Calculated properties

Crystal  Case  Theory  Remark  Result
Ru (0001), bare  reaction C4H10N* + H2 → BuNH2 + H* at a full inhibitor layer of butylamine (bound by BuNH2 → C4H10N* + ½ H2; 2.5 per nm²), cell footprint 1.57 nm²  r2SCAN+rVV10  this method missed its lab check on layers' densities and losses; a lower path may exist  E_TS relative to the separated reactants 0.20 eV; largest barrier from a minimum on the path itself 0.64 eV
Cu (111), bare  reaction [C4H9S]* + Ru(PhEt)(Et-chd) → [C4H9S]Ru(PhEt)* + Et-chd (Ru(PhEt)(Et-chd) = (1-ethyl-1,4-cyclohexadiene)(ethylbenzene)ruthenium) at a full inhibitor layer of butanethiol (bound by BuSH → C4H9S* + ½ H2; 6.1 per nm²), less one molecule per cell,, cell footprint 1.48 nm²  optB88-vdW//r2SCAN+rVV10  not checked against measurements; from a constrained structure, not a true saddle; its electronic state is in doubt  E_TS relative to the separated reactants 3.00 eV; transition-state energy relative to the adsorbed state 3.92 eV
W (110), bare  reaction Mo(cht)(CO)3 → Mo(cht)(CO)2* + CO* (Mo(cht)(CO)3 = tricarbonyl(cycloheptatriene)molybdenum) at a full inhibitor layer of butanal (bound by butanal → C4H7O* + ½ H2; 4.0 per nm²), cell footprint 1.48 nm²  optB88-vdW//r2SCAN+rVV10  not checked against measurements; from a constrained structure, not a true saddle; the inhibitors move aside, over an unknown barrier  E_TS relative to the separated reactants 1.19 eV; transition-state energy relative to the adsorbed state 1.90 eV; ΔE_TS, inhibited minus uninhibited surface, each at its best site 6.01 eV
methyl-functionalized amorphous SiO2 (model of SiOCH) with 2.8 Si-CH3/nm² and 1.4 OH/nm²  reaction O-[C3H9Si]* + TiI4 → O-TiI3* + [C3H9Si]I at a full inhibitor layer of (dimethylamino)trimethylsilane (bound by SiMe3(NMe2) + H* → SiC3H9* + C2H7N; 0.7 per nm²), cell footprint 1.45 nm²  r2SCAN+rVV10  not checked against measurements; one patch of a glass that a learned potential made; the slab may have a lower form  E_TS relative to the separated reactants 1.61 eV; transition-state energy relative to the adsorbed state 2.21 eV; energy of the adsorbed products relative to the separated reactants -0.46 eV; reaction energy from the separated reactants to the separated products -0.03 eV
Rh (111), bare  reaction HfCl4 → HfCl3* + Cl* at a full inhibitor layer of (dimethylamino)trimethylsilane (bound by SiMe3(NMe2) → SiC5H14N* + ½ H2; 2.0 per nm²), cell footprint 0.99 nm²  r2SCAN+rVV10  not checked against measurements; from a constrained structure, not a true saddle; r2SCAN+rVV10's magnetism here may be an artefact; the inhibitors move aside, over an unknown barrier; the top may be a constrained point on the way into the layer  E_TS relative to the separated reactants -0.19 eV; ΔE_TS, inhibited minus uninhibited surface, each at its best site 2.28 eV
amorphous HfO2 surface with an OH density of 6.7 nm⁻²  reaction O-[C3H9Si]* + GaCl3 → O-GaCl2* + [C3H9Si]Cl at a full inhibitor layer of (dimethylamino)trimethylsilane (bound by SiMe3(NMe2) + H* → SiC3H9* + C2H7N; 2.5 per nm²), cell footprint 1.19 nm²  optB88-vdW//r2SCAN+rVV10  not checked against measurements; one patch of a glass that a learned potential made  E_TS relative to the separated reactants 0.05 eV; transition-state energy relative to the adsorbed state 1.87 eV; energy of the adsorbed products relative to the separated reactants -1.35 eV; reaction energy from the separated reactants to the separated products -0.88 eV
hydroxylated h-La2O3(0001) with 10.0 OH nm⁻²  reaction O-H* + Hf(NMe2)4 → O-Hf(NMe2)3* + HNMe2 (Hf(NMe2)4 = tetrakis(dimethylamido)hafnium) at a full inhibitor layer of butanethiol (bound by BuSH + OH* → C4H9S* + H2O; 5.8 per nm²), cell footprint 1.20 nm²  rev-vdW-DF2//r2SCAN+rVV10  not checked against measurements; from a constrained structure, not a true saddle; the slab has a lower form; the surface has many forms, and lower ones may exist  E_TS relative to the separated reactants 10.96 eV; transition-state energy relative to the adsorbed state 11.51 eV; ΔE_TS, inhibited minus uninhibited surface, each at its best site 12.25 eV
TiN(100) (clean surface)  reaction Mo(cht)(CO)3 → C10H7MoO3* + H* (by C-H scission, on the surface's metal atoms; Mo(cht)(CO)3 = tricarbonyl(cycloheptatriene)molybdenum) at a full inhibitor layer of ethanol (bound by EtOH → C2H5O* + ½ H2; 6.7 per nm²), cell footprint 1.78 nm²  r2SCAN+rVV10  not checked against measurements; from a constrained structure, not a true saddle; other bonds change too  E_TS relative to the separated reactants 2.46 eV; ΔE_TS, inhibited minus uninhibited surface, each at its best site 3.17 eV
disordered RuO2/Ru(0001) with 3.8 OH nm⁻², a stand-in for ruthenium's native oxide  reaction O-H* + Ru(tmm)(CO)3 → O-Ru(CO)3(tmm·H)* (Ru(tmm)(CO)3 = tricarbonyl(trimethylenemethane)ruthenium) at a full inhibitor layer of butylphosphonic acid (bound by BuPO3H2 + OH* → PC4H10O3* + H2O; 3.8 per nm²), less one molecule per cell,, cell footprint 1.57 nm²  r2SCAN+rVV10  not checked against measurements; a surface atom is drawn up, over an unknown barrier; from a constrained structure, not a true saddle; its electronic state is in doubt; one patch of a glass that a learned potential made; the reference layer relaxed to a lower form  E_TS relative to the separated reactants 3.07 eV; ΔE_TS, inhibited minus uninhibited surface, each at its best site 3.15 eV
Si0.5Ge0.5(100) surface in which each Si–Ge dimer has OH on Si and H on Ge, with the OH alternating between the two sides of the row  reaction O-[C3H9Si]* + MoO2Cl2 → O-MoOCl2(O[C3H9Si])* at a full inhibitor layer of (dimethylamino)trimethylsilane (bound by SiMe3(NMe2) + H* → SiC3H9* + C2H7N; 3.3 per nm²), less one molecule per cell,, cell footprint 1.22 nm²  r2SCAN+rVV10  not checked against measurements; one random arrangement of the alloy  E_TS relative to the separated reactants 0.90 eV; transition-state energy relative to the adsorbed state 1.74 eV; energy of the adsorbed products relative to the separated reactants -0.35 eV
amorphous Si3N4 with 4.3 NH2 and 4.3 NH per nm²  reaction [C8H18O3P]* + Mo(CO)6 → [C8H18O3P]Mo(CO)5* + CO at a full inhibitor layer of octylphosphonic acid (bound by OctPO3H2 + NH2* → PC8H18O3* + NH3; 4.3 per nm²), 1.16 nm² cell  ωB97M-V//r2SCAN+rVV10  not checked against measurements; from a constrained structure, not a true saddle; its edge-sharing tetrahedra may be unusually reactive; one patch of a glass that a learned potential made; the slab has a lower form  E_TS relative to the separated reactants 3.79 eV; transition-state energy relative to the adsorbed state 4.32 eV
hydroxylated monoclinic ZrO2(-111) with 4.5 bridging OH nm⁻²  reaction O-H* + MoCl5 → O-MoCl4* + HCl at a full inhibitor layer of butanal (bound by butanal + H* → C4H9O*; 3.0 per nm²), less one molecule per cell,, cell footprint 1.33 nm²  HSE06-D3(BJ)//r2SCAN+rVV10  not checked against measurements  E_TS relative to the separated reactants -1.26 eV; transition-state energy relative to the adsorbed state 0.59 eV; ΔE_TS, inhibited minus uninhibited surface, each at its best site 1.18 eV; energy of the adsorbed products relative to the separated reactants -2.28 eV; reaction energy from the separated reactants to the separated products -1.96 eV
Mo (110), bare  reaction [C4H9S]* + Si(NCO)4 → NCO* + [C4H9S]Si(NCO)3 at a full inhibitor layer of butanethiol (bound by BuSH → C4H9S* + ½ H2; 5.9 per nm²), cell footprint 1.54 nm²  optB88-vdW//r2SCAN+rVV10  not checked against measurements; the top may be a constrained point on the way into the layer  E_TS relative to the separated reactants 2.24 eV
Co (0001), bare  reaction MoCl5 → MoCl5* (between the inhibitors) at a full inhibitor layer of ethanol (bound by EtOH → C2H5O* + ½ H2; 5.4 per nm²), cell footprint 1.47 nm²  r2SCAN+rVV10  not checked against measurements; the inhibitors move aside, over an unknown barrier; the top may be a constrained point on the way into the layer  E_TS relative to the separated reactants -1.51 eV
clean c-TaN(100), distorted  reaction Ta(NMe2)5 → Ta(NMe2)4* + NMe2* (Ta(NMe2)5 = pentakis(dimethylamido)tantalum) at a full inhibitor layer of acetic acid (bound by AcOH → C2H3O2* + ½ H2; 5.2 per nm²), less one molecule per cell,, cell footprint 1.54 nm²  optB88-vdW//r2SCAN+rVV10  not checked against measurements; from a constrained structure, not a true saddle; its electronic state is in doubt; the ideal slab's distortion is peculiar to this cell  E_TS relative to the separated reactants 0.51 eV; transition-state energy relative to the adsorbed state 1.87 eV; ΔE_TS, inhibited minus uninhibited surface, each at its best site 2.85 eV
hydroxylated wurtzite ZnO(0001), with 5.6 bridging OH per nm²  reaction Ru(tmm)(CO)3 → Ru(tmm)(CO)2* + CO (Ru(tmm)(CO)3 = tricarbonyl(trimethylenemethane)ruthenium) at a full inhibitor layer of (dimethylamino)trimethylsilane (bound by SiMe3(NMe2) + H* → SiC3H9* + C2H7N; 2.8 per nm²), 1.44 nm² cell  optB88-vdW//r2SCAN+rVV10  not checked against measurements; a structure isn't fully relaxed; from a constrained structure, not a true saddle; the polar slab has an unscreened field  E_TS relative to the separated reactants 2.93 eV; transition-state energy relative to the adsorbed state 3.44 eV; ΔE_TS, inhibited minus uninhibited surface, each at its best site 2.45 eV
Ta (110), bare  reaction Ru(EtCp)2 → C14H17Ru* + H* (by C-H scission; Ru(EtCp)2 = bis(ethylcyclopentadienyl)ruthenium), cell footprint 1.23 nm²  optB88-vdW//r2SCAN+rVV10  r2SCAN+rVV10 missed its lab check on barriers  E_TS relative to the separated reactants -2.75 eV
a-WO3 surface (4.1 OH nm⁻²) representing the native oxide of tungsten  reaction Mo(PhEt)2 → C16H19Mo* + H* (by C-H scission; Mo(PhEt)2 = bis(ethylbenzene)molybdenum), cell footprint 1.46 nm²  rev-vdW-DF2//r2SCAN+rVV10  r2SCAN+rVV10 missed its lab check on barriers; a lower path may exist; one patch of a glass that a learned potential made  E_TS relative to the separated reactants 1.82 eV
unpassivated a-Al2O3 slab without adsorbates  reaction [C6H5N]H* + Ru(EtCp)2 → [C6H5N]Ru(EtCp)* + EtCpH (Ru(EtCp)2 = bis(ethylcyclopentadienyl)ruthenium) at a full inhibitor layer of aniline (bound by aniline → C6H6N* + H*; 2.7 per nm²), less one molecule per cell,, cell footprint 1.11 nm²  ωB97M-V//r2SCAN+rVV10  not checked against measurements; one patch of a glass that a learned potential made  E_TS relative to the separated reactants 2.75 eV; energy of the adsorbed products relative to the separated reactants 1.36 eV; reaction energy from the separated reactants to the separated products 2.02 eV
OH-terminated a-MoO3 (4.1 OH/nm²) as a model for molybdenum native oxide  reaction Ru(EtCp)2 → C14H17Ru* + H* (by C-H scission; Ru(EtCp)2 = bis(ethylcyclopentadienyl)ruthenium) at a full inhibitor layer of aniline (bound by aniline + OH* → C6H6N* + H2O; 2.7 per nm²), less one molecule per cell,, cell footprint 1.46 nm²  r2SCAN+rVV10  not checked against measurements; from a constrained structure, not a true saddle; one patch of a glass that a learned potential made  E_TS relative to the separated reactants 0.24 eV; transition-state energy relative to the adsorbed state 1.21 eV; ΔE_TS, inhibited minus uninhibited surface, each at its best site 0.19 eV
w-CoO(0001) with a bridging OH density of 5.7 × 10¹⁴ cm⁻² (Co native oxide model)  reaction [C4H9S]* + Ru(tmm)(CO)3 → [C4H9S]Ru(tmm)(CO)2* + CO (Ru(tmm)(CO)3 = tricarbonyl(trimethylenemethane)ruthenium) at a full inhibitor layer of butanethiol (bound by BuSH + OH* → C4H9S* + H2O; 5.7 per nm²), less one molecule per cell,, cell footprint 1.40 nm²  HSE06-D3(BJ)//r2SCAN+rVV10  not checked against measurements; from a constrained structure, not a true saddle  E_TS relative to the separated reactants 4.02 eV; transition-state energy relative to the adsorbed state 4.48 eV